DFT results

crystal	space group	case	method	long-time d-shell moment in the paramagnet (maximum over sites) [μB]	highest instantaneous on-site magnetic moment of the d electrons [μB]
Cs2KMoF6	Fm-3m	-	PBEsol+DMFT	2.858	2.952
hexagonal tungsten mononitride	P-6m2	Ti replacing W, 1 in 18	PBEsol+DMFT	0.085	1.438